HSE06 on r²SCAN geometries run on amorphous phase of In-Ga-Zn-O with 3:1:1 cation stoichiometry, In atom (bonded to 6 O; 3.92 Å from the defect) at interstitial H (charge +1; as a hydroxyl; nearest metals Zn at 2.3 Å, In at 2.6 Å, In at 2.6 Å, In at 2.6 Å and In at 3.0 Å) (remark: such values missed their lab check, which had only other elements; a learned potential made the glass; the structure isn't a minimum in HSE06; includes a lasting rearrangement of the glass) finished: quadrupole coupling C_Q of ¹¹⁵In = -330 MHz
HSE06 on r²SCAN geometries run on amorphous In-Ga-Zn oxide (In:Ga:Zn = 10:1:1), In atom (bonded to 6 O; 3.29 Å from the defect) at an O vacancy (charge +2; the missing O was bonded to 3 In; nearest metals In at 1.8 Å, In at 2.4 Å, In at 2.5 Å, In at 3.2 Å and In at 3.3 Å) (remark: such values missed their lab check, which had only other elements; a learned potential made the glass; the sign means little, as η is near 1) finished: quadrupole coupling C_Q of ¹¹⁵In = 97 MHz
HSE06 on r²SCAN geometries run on amorphous ternary oxide containing indium and zinc in a mole ratio of 1 to 5, In atom (with a share of the trapped electrons; neighbours O at 2.09, 2.15, 2.22 and 2.27 Å; nearest metal Zn at 2.61 Å; 2.78 Å from the defect) at interstitial H (charge -1; as a hydroxyl; nearest metals Zn at 2.3 Å, Zn at 2.5 Å, Zn at 2.5 Å, Zn at 2.5 Å and In at 2.8 Å) (remark: such values missed their lab check, which had only other elements; a learned potential made the glass; it may ionize in a larger cell; metals trap two of the electrons, and in HSE06 such forms are almost never as stable as charge +1; includes a lasting rearrangement of the glass; the sign means little, as η is near 1) finished: quadrupole coupling C_Q of ¹¹⁵In = -157 MHz, field-gradient asymmetry η = 0.76
r2SCAN run on amorphous ternary oxide containing indium and zinc in a mole ratio of 1 to 1, In atom (bonded to 6 O at 2.07 to 2.33 Å), pristine, quenched model 5 (remark: such values missed their lab check, which had only other elements; a learned potential made the glass) finished: quadrupole coupling C_Q of ¹¹⁵In = -213 MHz, field-gradient asymmetry η = 0.81
HSE06 on r²SCAN geometries run on amorphous phase of In-Ga-Zn-O with 2:1:3 cation stoichiometry, In atom (bonded to 6 O; to 5 O without the defect; 3.88 Å from the defect) at interstitial H (charge -1; as H on metal; nearest metals Zn at 1.7 Å, Zn at 1.7 Å, Zn at 2.5 Å, Zn at 2.7 Å and In at 3.0 Å) (remark: such values missed their lab check, which had only other elements; a learned potential made the glass; usually not the lowest form at this charge; includes a lasting rearrangement of the glass; the sign means little, as η is near 1) finished: quadrupole coupling C_Q of ¹¹⁵In = -166 MHz
HSE06 on r²SCAN geometries run on non-crystalline In2O3, In atom (bonded to 5 O and 1 H; to 6 O without the defect; 2.04 Å from the defect) at an O vacancy holding two H (charge 0; as two H on metals; the missing O was bonded to 4 In; nearest metals In at 2.1 Å, In at 2.2 Å, In at 2.4 Å, In at 2.9 Å and In at 3.9 Å) (remark: such values missed their lab check, which had only other elements; a learned potential made the glass) finished: quadrupole coupling C_Q of ¹¹⁵In = -229 MHz
LAK on r²SCAN geometries run on amorphous ternary oxide containing indium and gallium in a mole ratio of 2 to 1, In atom (bonded to 6 O; 2.37 Å from the defect) at interstitial H (charge -1; as a hydroxyl; nearest metals In at 2.4 Å, In at 2.5 Å, In at 2.5 Å, In at 2.6 Å and Ga at 3.0 Å) (remark: such values missed their lab check, which had only other elements; a learned potential made the glass; metals trap two of the electrons, and in HSE06 such forms are almost never as stable as charge +1; includes a lasting rearrangement of the glass) finished: quadrupole coupling C_Q of ¹¹⁵In = -193 MHz
LAK on r²SCAN geometries run on amorphous ternary oxide containing indium and zinc in a mole ratio of 5 to 1, In atom (bonded to 5 O; 3.81 Å from the defect) at an O vacancy with one H 2.3 Å away (charge -1; as H on metal; the missing O was bonded to 1 In and 2 Zn; the metals nearest to the vacant site are Zn at 1.5 Å, Zn at 1.6 Å, In at 1.8 Å, In at 3.0 Å and In at 3.7 Å) (remark: such values missed their lab check, which had only other elements; a learned potential made the glass; it may ionize in a larger cell; metals trap two of the electrons, and in HSE06 such forms are almost never as stable as charge +1) finished: quadrupole coupling C_Q of ¹¹⁵In = 138 MHz
r2SCAN run on amorphous phase of In-Ga-Zn-O with 2:3:1 cation stoichiometry, In atom (with a share of the trapped electrons; neighbours O at 2.11, 2.12 and 2.12 Å; nearest metal In at 2.70 Å; 3.25 Å from the defect) at interstitial H (charge -1; as a hydroxyl; nearest metals Ga at 2.4 Å, Ga at 2.5 Å, In at 2.6 Å, Ga at 2.8 Å and In at 3.2 Å) (remark: such values missed their lab check, which had only other elements; a learned potential made the glass; the structure isn't a minimum in HSE06; metals trap two of the electrons, and in HSE06 such forms are almost never as stable as charge +1) finished: quadrupole coupling C_Q of ¹¹⁵In = -207 MHz, field-gradient asymmetry η = 0.83
r2SCAN run on amorphous In-Ga oxide (In:Ga = 1:2), In atom (bonded to 5 O; to 6 O without the defect; 2.90 Å from the defect) at interstitial H (charge -1; as a hydroxyl; nearest metals Ga at 2.5 Å, In at 2.6 Å, Ga at 2.8 Å, In at 2.9 Å and Ga at 2.9 Å) (remark: such values missed their lab check, which had only other elements; a learned potential made the glass; metals trap two of the electrons, and in HSE06 such forms are almost never as stable as charge +1; includes a lasting rearrangement of the glass) finished: quadrupole coupling C_Q of ¹¹⁵In = 162 MHz, field-gradient asymmetry η = 0.71
r2SCAN run on amorphous ternary oxide containing indium and zinc in a mole ratio of 1 to 3, In atom (bonded to 4 O; to 5 O without the defect; 3.96 Å from the defect) at an O vacancy (charge +2; the missing O was bonded to 1 In and 3 Zn; nearest metals Zn at 2.3 Å, In at 2.3 Å, Zn at 2.6 Å, Zn at 2.7 Å and Zn at 2.7 Å) (remark: such values missed their lab check, which had only other elements; a learned potential made the glass) finished: quadrupole coupling C_Q of ¹¹⁵In = -271 MHz, field-gradient asymmetry η = 0.53
LAK on r²SCAN geometries run on amorphous phase of In-Ga-Zn-O with 1:2:1 cation stoichiometry, In atom (bonded to 6 O; 3.84 Å from the defect) at an O vacancy holding one H (charge +1; as H on metal; the missing O was bonded to 1 In and 2 Zn; nearest metals Zn at 1.9 Å, In at 1.9 Å, Zn at 1.9 Å, Ga at 3.5 Å and Ga at 3.7 Å) (remark: such values missed their lab check, which had only other elements; a learned potential made the glass; includes a lasting rearrangement of the glass) finished: quadrupole coupling C_Q of ¹¹⁵In = -85 MHz
r2SCAN run on amorphous ternary oxide containing indium and zinc in a mole ratio of 2 to 1, In atom (with a share of the trapped electrons; neighbours O at 2.13, 2.15 and 2.24 Å; nearest metal Zn at 3.20 Å; 1.56 Å from the defect) at an O vacancy (charge 0; the missing O was bonded to 3 In; nearest metals In at 1.6 Å, In at 2.0 Å, In at 2.4 Å, Zn at 3.1 Å and In at 3.5 Å) (remark: such values missed their lab check, which had only other elements; a learned potential made the glass) finished: quadrupole coupling C_Q of ¹¹⁵In = 301 MHz, field-gradient asymmetry η = 0.35
HSE06 on r²SCAN geometries run on amorphous ternary oxide containing indium and gallium in a mole ratio of 1 to 1, In atom (neighbours O at 2.08, 2.08, 2.13, 2.19 and 2.23 Å; nearest metal Ga at 3.00 Å; 2.73 Å from the defect) at interstitial H (charge +1; as a hydroxyl; nearest metals Ga at 2.3 Å, Ga at 2.5 Å, In at 2.7 Å, In at 2.8 Å and Ga at 3.3 Å) (remark: such values missed their lab check, which had only other elements; a learned potential made the glass; includes a lasting rearrangement of the glass) finished: quadrupole coupling C_Q of ¹¹⁵In = -230 MHz, field-gradient asymmetry η = 0.74
LAK on r²SCAN geometries run on amorphous ternary oxide containing indium and zinc in a mole ratio of 1 to 2, In atom (bonded to 4 O; 3.59 Å from the defect) at an O vacancy holding two H (charge 0; as two H on metals; the missing O was bonded to 1 In and 3 Zn; nearest metals Zn at 1.8 Å, In at 1.8 Å, Zn at 2.2 Å, Zn at 2.7 Å and In at 3.2 Å) (remark: such values missed their lab check, which had only other elements; a learned potential made the glass) finished: quadrupole coupling C_Q of ¹¹⁵In = -228 MHz
r2SCAN run on amorphous phase of In-Ga-Zn-O with 3:1:2 cation stoichiometry, In atom (with a share of the trapped electrons; neighbours O at 2.13, 2.21, 2.28 and 2.43 Å; H at 2.22 Å; nearest metal In at 2.73 Å; 1.96 Å from the defect) at an O vacancy holding one H (charge -1; as H on metal; the missing O was bonded to 3 In and 1 Ga; nearest metals In at 2.0 Å, Ga at 2.1 Å, In at 2.2 Å, In at 2.2 Å and Zn at 3.3 Å) (remark: such values missed their lab check, which had only other elements; a learned potential made the glass; it may ionize in a larger cell; metals trap two of the electrons, and in HSE06 such forms are almost never as stable as charge +1) finished: quadrupole coupling C_Q of ¹¹⁵In = -348 MHz, field-gradient asymmetry η = 0.40
HSE06 on r²SCAN geometries run on amorphous ternary oxide containing indium and gallium in a mole ratio of 1 to 5, In atom (bonded to 5 O; 3.75 Å from the defect) at an O vacancy (charge +2; the missing O was bonded to 3 Ga; nearest metals Ga at 2.1 Å, Ga at 2.5 Å, Ga at 2.8 Å, Ga at 3.1 Å and Ga at 3.2 Å) (remark: such values missed their lab check, which had only other elements; a learned potential made the glass) finished: quadrupole coupling C_Q of ¹¹⁵In = -282 MHz
HSE06 on r²SCAN geometries run on amorphous phase of In-Ga-Zn-O with 3:2:1 cation stoichiometry, In atom (bonded to 5 O and 1 H; to 6 O without the defect; 2.02 Å from the defect) at an O vacancy holding one H (charge +1; as H on metal; the missing O was bonded to 1 In, 1 Ga and 1 Zn; nearest metals Ga at 1.8 Å, In at 2.1 Å, Zn at 2.3 Å, Ga at 3.1 Å and In at 3.7 Å) (remark: such values missed their lab check, which had only other elements; a learned potential made the glass) finished: quadrupole coupling C_Q of ¹¹⁵In = 198 MHz
HSE06 on r²SCAN geometries run on amorphous In-Ga-Zn oxide (In:Ga:Zn = 4:1:1), In atom (bonded to 5 O; 3.50 Å from the defect) at interstitial H (charge -1; as H on metal; nearest metals In at 1.9 Å, In at 2.0 Å, In at 2.7 Å, In at 2.9 Å and In at 3.5 Å) (remark: such values missed their lab check, which had only other elements; a learned potential made the glass; usually not the lowest form at this charge) finished: quadrupole coupling C_Q of ¹¹⁵In = -86 MHz
r2SCAN run on amorphous phase of In-Ga-Zn-O with 1:3:2 cation stoichiometry, In atom (bonded to 6 O at 2.11 to 2.39 Å), pristine, quenched model 8 (remark: such values missed their lab check, which had only other elements; a learned potential made the glass; the sign means little, as η is near 1) finished: quadrupole coupling C_Q of ¹¹⁵In = 253 MHz, field-gradient asymmetry η = 0.98
HSE06 on r²SCAN geometries run on amorphous phase of In-Ga-Zn-O with 2:1:1 cation stoichiometry, In atom (bonded to 5 O at 2.05 to 2.20 Å), pristine, quenched model 8 (remark: such values missed their lab check, which had only other elements; a learned potential made the glass; the sign means little, as η is near 1) finished: quadrupole coupling C_Q of ¹¹⁵In = -298 MHz
r2SCAN run on non-crystalline InGaZnO4, In atom (neighbours O at 2.12, 2.13, 2.14, 2.16, 2.19 and 2.24 Å; nearest metal Zn at 3.05 Å; 2.8 Å from the defect) at interstitial H (charge +1; as a hydroxyl; nearest metals Ga at 2.3 Å, In at 2.5 Å, Zn at 2.5 Å, In at 2.8 Å and In at 3.4 Å) (remark: such values missed their lab check, which had only other elements; a learned potential made the glass; includes a lasting rearrangement of the glass) finished: quadrupole coupling C_Q of ¹¹⁵In = -53 MHz, field-gradient asymmetry η = 0.63
LAK on r²SCAN geometries run on amorphous In-Ga-Zn oxide (In:Ga:Zn = 2:1:2), In atom (bonded to 5 O; 2.93 Å from the defect) at an O vacancy holding two H (charge 0; as two H on metals; the missing O was bonded to 2 In and 1 Zn; nearest metals Zn at 2.0 Å, In at 2.1 Å, Zn at 2.9 Å, In at 3.1 Å and Zn at 3.4 Å) (remark: such values missed their lab check, which had only other elements; a learned potential made the glass; includes a lasting rearrangement of the glass) finished: quadrupole coupling C_Q of ¹¹⁵In = -66 MHz
HSE06 on r²SCAN geometries run on amorphous ternary oxide containing indium and gallium in a mole ratio of 3 to 1, In atom (bonded to 4 O; 3.94 Å from the defect) at an O vacancy with one H 3.2 Å away (charge -1; as H on metal; the missing O was bonded to 4 In; the metals nearest to the vacant site are In at 1.8 Å, In at 1.8 Å, In at 2.4 Å, In at 3.8 Å and In at 3.8 Å) (remark: such values missed their lab check, which had only other elements; a learned potential made the glass; metals trap two of the electrons, and in HSE06 such forms are almost never as stable as charge +1) finished: quadrupole coupling C_Q of ¹¹⁵In = -193 MHz